At the r2SCAN+rVV10 level, the etch step (*Ge)2(*GeCl)SiCl + Cl(g) → (*Ge)2SiCl2 + *GeCl• (Cl• breaking the Si-Ge dimer bond, from the Si side; Ge in place of three of the site's Si neighbours) on Si(100)-(2×1) surface with every surface dimer terminated by one Cl per atom (surface area of 1.18 nm² per cell) (remark: other bonds change too) shows a length of the newly formed Si-Cl bond in the product of 2.06 Å.
According to r2SCAN+rVV10, the etch step (*O)2SiF2 + HCl(g) + NH3(g) → (*O)SiClF2 + *OH + NH3(g) (HCl breaking the Si-O back bond, with NH3 as the proton's relay) on hydroxylated α-quartz SiO2(0001) (9.7 geminal silanols/nm²) (simulation cell of 1.44 nm²) has a length of the newly formed Si–Cl bond in the product of 2.00 Å and a length of the newly formed O–H bond in the product of 0.97 Å.